## rhombohedral Ba2BiIrO6 (10-11) (space group R-3)
DFT (r2SCAN) results
γ_surf: 0.58 J m⁻²

## rhombohedral NaBiSe2 (10-17) (space group R-3m)
r2SCAN+rVV10 results
γ_surf: 0.47 J m⁻²

## monoclinic Y2FeGaO6 (space group P2_1/c)
r2SCAN+U results
bulk modulus K: 197 GPa

## cubic ScNi (space group Pm-3m)
DFT (PBEsol) results
bulk modulus K: 120 GPa